Computed values

gaseous Bi(vinyl)2 (name: divinylbismuth) was studied in binary-encounter-Bethe (BEB) theory on G0W0 levels//ωB97X-D3(BJ) (remark: this method missed its lab check), where its σ_max (total electron-impact ionization) equals 16.0 Å².